DD-PBE0 on HSE06 geometries run on baddeleyite (O₂Zr), Ag atom occupying a Zr lattice site, charge -2, spin 1/2, about C1 symmetry, nucleus: O with 4 Zr at 2.12 to 2.28 Å, 4.49 Å from the atom with the most spin finished: a_iso(¹⁷O) = -3.91 MHz, A_dip(¹⁷O) (A∥ = A_iso + 2A_dip) = -1.97 MHz, C_Q(¹⁷O) = -0.73 MHz, net unpaired spin inside the atomic Voronoi polyhedron = 0.011 electrons
r2SCAN on HSE06 geometries run on monoclinic HfO₂, Sn atom occupying a Hf lattice site next to the O self-interstitial, charge +1, spin 1/2, about C1 symmetry, nucleus: O with 3 Hf at 2.07 to 2.13 Å and 1 O at 2.18 Å, 2.18 Å from the atom with the most spin (remark: in a test radical the isotropic part was over 25% off the all-electron value) finished: a_iso(¹⁷O) = -42.9 MHz, A_dip(¹⁷O) (A∥ = A_iso + 2A_dip) = -36.6 MHz